| Crystal | Space group | Case | Functional | Remark | Result |
|---|---|---|---|---|---|
| Al3In3N3P2As | P1 | - | r²SCAN | - | ρ 4.792 g cm⁻³; average nearest-neighbor distance 2.098 Å; unit-cell edge length a 6.379 Å; b 7.388 Å; cell length c 8.888 Å |
| V2GaGe | P63/mmc | - | r²SCAN | - | ρ 6.498 g cm⁻³; average nearest-neighbor distance 2.470 Å; unit-cell edge length a 3.378 Å; cell length c 12.63 Å; average nearest-neighbor distance at the 6-coordinate Ge site 2.428 Å |
| RbCrI3 | C2/m | - | HSE | - | ρ 4.211 g cm⁻³; average nearest-neighbor distance 2.951 Å; unit-cell edge length a 13.93 Å; b 8.131 Å; cell length c 7.277 Å; conventional unit cell angle β 97.25 deg |
| MgTiN2 | P3m1 | - | r²SCAN | - | ρ 3.819 g cm⁻³; average nearest-neighbor distance 2.021 Å; unit-cell edge length a 3.079 Å; cell length c 5.307 Å; average nearest-neighbor distance at the 4-coordinate Mg site 2.059 Å |
| Mg3SnSeTe3 | R3m | - | GGA-PBEsol | - | ρ 5.237 g cm⁻³; average nearest-neighbor distance 2.911 Å; unit-cell edge length a 4.183 Å; cell length c 41.01 Å; average nearest-neighbor distance at the 6-coordinate Mg site 2.929 Å |
| MnFe3Pt12 | Im-3m | - | r²SCAN | not the ground state | ρ 18.01 g cm⁻³; average nearest-neighbor distance 2.741 Å; unit-cell edge length a 7.790 Å; average nearest-neighbor distance at the 12-coordinate Fe site 2.749 Å |
| BaAl2ZrO6 | I-42m | - | r²SCAN | - | ρ 5.861 g cm⁻³; average nearest-neighbor distance 2.017 Å; unit-cell edge length a 5.312 Å; cell length c 7.602 Å; average nearest-neighbor distance at the 4-coordinate Zr site 2.130 Å |
| Cu2Cd2SSe3 | Cmmm | - | r²SCAN | - | ρ 6.547 g cm⁻³; average nearest-neighbor distance 2.658 Å; unit-cell edge length a 7.685 Å; b 10.70 Å; cell length c 3.829 Å; average nearest-neighbor distance at the 6-coordinate Cd site 2.701 Å |
| Hf3PtSe8 | P1 | Cm order | rev-vdW-DF2 | - | ρ 7.782 g cm⁻³; average nearest-neighbor distance 2.622 Å |
| Ni8Sn3 | C2/m | - | GGA-PBEsol | - | ρ 9.787 g cm⁻³; average nearest-neighbor distance 2.551 Å; unit-cell edge length a 8.017 Å; b 3.733 Å; cell length c 9.756 Å; conventional unit cell angle β 106.4 deg |
| Cu4RuAl5 | P4/mmm | - | GGA-PBEsol | - | ρ 6.270 g cm⁻³; average nearest-neighbor distance 2.548 Å; unit-cell edge length a 3.023 Å; cell length c 14.21 Å; average nearest-neighbor distance at the 8-coordinate Ru site 2.541 Å |
| AgCu2GaS4 | Pmn21 | - | r²SCAN | - | ρ 4.668 g cm⁻³; average nearest-neighbor distance 2.292 Å; unit-cell edge length a 7.607 Å; b 6.407 Å; cell length c 6.319 Å; average nearest-neighbor distance at the 4-coordinate Cu site 2.266 Å |
| YPtSiGe | Amm2 | - | r²SCAN | - | ρ 8.490 g cm⁻³; average nearest-neighbor distance 2.582 Å; unit-cell edge length a 8.437 Å; b 4.104 Å; cell length c 17.38 Å |
| ScTi2B6 | P6/mmm | - | r²SCAN | - | ρ 4.220 g cm⁻³; average nearest-neighbor distance 1.981 Å; unit-cell edge length a 5.295 Å; cell length c 6.662 Å; average nearest-neighbor distance at the 12-coordinate Ti site 2.405 Å |
| BaCuSb | P63/mmc | +1.5% (10-10) biaxial strain | GGA-PBEsol | - | ρ 6.240 g cm⁻³; average nearest-neighbor distance 2.910 Å; shortest Sb–X distance (X in the first shell) 2.613 Å; longest Sb–neighbour distance in the first coordination sphere 2.640 Å |
| Au3SiTe4 | I-42m | - | GGA-PBEsol | - | ρ 8.109 g cm⁻³; average nearest-neighbor distance 2.619 Å; unit-cell edge length a 6.123 Å; cell length c 12.34 Å; average nearest-neighbor distance at the 4-coordinate Au site 2.685 Å |
| Ca2CdTe3 | Immm | - | GGA-PBEsol | - | ρ 5.297 g cm⁻³; average nearest-neighbor distance 3.068 Å; unit-cell edge length a 4.398 Å; b 6.243 Å; cell length c 13.14 Å; average nearest-neighbor distance at the 6-coordinate Cd site 3.058 Å |
| TiWAs | P-62m | - | r²SCAN | - | ρ 10.93 g cm⁻³; average nearest-neighbor distance 2.577 Å; unit-cell edge length a 6.947 Å; cell length c 3.345 Å; average nearest-neighbor distance at the 12-coordinate W site 2.840 Å |
| MgCd5S3Te3 | P3m1 | - | r²SCAN | - | ρ 4.939 g cm⁻³; average nearest-neighbor distance 2.603 Å; unit-cell edge length a 4.387 Å; cell length c 21.49 Å; average nearest-neighbor distance at the 4-coordinate Cd site 2.697 Å |
| Na2MgSnS4 | I-42m | - | GGA-PBEsol | - | ρ 3.107 g cm⁻³; average nearest-neighbor distance 2.587 Å; unit-cell edge length a 7.253 Å; cell length c 6.445 Å; average nearest-neighbor distance at the 4-coordinate Sn site 2.409 Å |
| FeIr6Cu | P4/mmm | - | GGA-PBEsol | - | ρ 19.59 g cm⁻³; average nearest-neighbor distance 2.654 Å; unit-cell edge length a 3.779 Å; cell length c 7.555 Å; average nearest-neighbor distance at the 12-coordinate Ir site 2.672 Å |
| NbWMn2 | P4/mmm | ordered P4/mmm structure with 67% unlike-atom pairs | r²SCAN | - | ρ 11.75 g cm⁻³; average nearest-neighbor distance 2.602 Å; unit-cell edge length a 6.019 Å; cell length c 6.033 Å |
| W2MoCrN4 | P-62m | - | r²SCAN | doubtful | ρ 12.26 g cm⁻³; average nearest-neighbor distance 2.117 Å; unit-cell edge length a 4.871 Å; cell length c 11.30 Å |
| Mn2Pt2Ni7 | C2/m | - | GGA-PBEsol | - | ρ 11.78 g cm⁻³; average nearest-neighbor distance 2.471 Å; unit-cell edge length a 8.100 Å; b 3.588 Å; cell length c 9.159 Å; conventional unit cell angle β 105.2 deg |
| YSe | Pm-3m | - | GGA-PBEsol | - | ρ 6.509 g cm⁻³; unit-cell edge length a 3.499 Å; average nearest-neighbor distance at the 8-coordinate Y site 3.030 Å |
| LiO2I | P42/ncm | - | rev-vdW-DF2 | - | ρ 4.921 g cm⁻³; average nearest-neighbor distance 1.980 Å; unit-cell edge length a 5.043 Å; cell length c 8.801 Å; average nearest-neighbor distance at the 2-coordinate I site 1.967 Å |
| FeCu7 | Fm-3m | - | r²SCAN | not the ground state | ρ 8.938 g cm⁻³; average nearest-neighbor distance 2.543 Å; unit-cell edge length a 7.192 Å; average nearest-neighbor distance at the 12-coordinate Fe site 2.543 Å |
| Rh3Ru5 | I-4m2 | - | r²SCAN | - | ρ 12.39 g cm⁻³; average nearest-neighbor distance 2.657 Å; unit-cell edge length a 3.794 Å; cell length c 15.16 Å; average nearest-neighbor distance at the 12-coordinate Ru site 2.681 Å |
| PbSi2 | P3m1 | - | GGA-PBEsol | - | ρ 5.622 g cm⁻³; average nearest-neighbor distance 2.467 Å; unit-cell edge length a 4.174 Å; cell length c 20.63 Å; average nearest-neighbor distance at the 4-coordinate Pb site 2.664 Å |
| SnHfMoS6 | P3m1 | - | r²SCAN+rVV10 | - | ρ 5.134 g cm⁻³; average nearest-neighbor distance 2.508 Å; unit-cell edge length a 3.526 Å; cell length c 17.58 Å; average nearest-neighbor distance at the 6-coordinate Hf site 2.519 Å |
| BeSiSb2 | Amm2 | - | r²SCAN | - | ρ 4.711 g cm⁻³; average nearest-neighbor distance 2.488 Å; unit-cell edge length a 8.271 Å; b 8.228 Å; cell length c 11.63 Å |
| Hf3Te | I-4 | - | GGA-PBEsol | - | ρ 12.84 g cm⁻³; average nearest-neighbor distance 2.851 Å; unit-cell edge length a 11.11 Å; cell length c 5.557 Å; average distance from the Hf site to its first coordination shell 3.186 Å |